Within PBEsol on r²SCAN geometries, a gallium dopant on a titanium site in Ti$_{3}$SiC$_{2}$ in P6$_{3}$/mmc (the lowest of the inequivalent sites) (remark: not checked against measurements) is found to have a solution energy (against bulk Ga and bulk Ti) of 3.77 eV.